With PBEsol, we obtain for BaSnHfZrO6 (space group No. 42) an enthalpy of mixing ΔH_mix from the Pmm2 end members BaSnZr2O6 and BaSnHf2O6 of 0.389 meV per atom.